Calculated properties

When ScSiGeTaO8 (#119) (biaxially strained by +1.6% in the (001) plane) is calculated with r²SCAN (remark: doubtful), the m_e* is 2.31 m_e.

When Ca6SO2Br6 (#162) is calculated with rVV10, the m_e* is 0.80 m_e.

We ran GGA-PBEsol on Sr2Ta2O7 (#36) (biaxially strained by +1% in the (001) plane) and found that its m_e* is 0.71 m_e.

When Ba2AuO2F (R-3m) is calculated with r²SCAN, the m_e* is 0.73 m_e.

We ran GGA-PBEsol on CsGeO6Cl (#149) and found that its m_e* is 0.71 m_e.

We ran r²SCAN on SrLi2Se2 (#141) and found that its m_e* is 0.29 m_e.

When ScAg3As2O8 (C2/m) (+0.8% biaxial strain in the (100) plane) is calculated with HSE, the m_e* is 0.39 m_e.

When C3Br3N3 (#15) is calculated with r2SCAN+D3(BJ) (remark: doubtful), the m_e* is 1.76 m_e.